When the (11-20) surface of vanadium gold copper carbide (V4AuCuC2) (P-6m2, #187) (thickness t = 4.3 Å) is calculated with DFT (r2SCAN), the density of states within about 0.2 eV of the Fermi level is 0.614 states/eV per atom.

When the (11-20) surface of BaLaAu2Sn2 intermetallic (P-3m1, #164) (thickness t = 7.2 Å) is calculated with DFT (r2SCAN), the density of states within about 0.2 eV of the Fermi level is 0.638 states/eV per atom.

When the (100) surface of Rh3CuGa4 intermetallic (I4/mmm, #139) (thickness t = 4.0 Å) is calculated with DFT (r2SCAN), the density of states within about 0.2 eV of the Fermi level is 0.478 states/eV per atom.

When the (10-10) surface of MnIr3Al2 intermetallic (P-3m1, #164) (thickness t = 7.3 Å) is calculated with hybrid DFT (HSE06), the density of states within about 0.2 eV of the Fermi level is 0.367 states/eV per atom, the spin polarisation near the Fermi level is 21.15 % and the largest spin moment on one atom is 4.011 μB.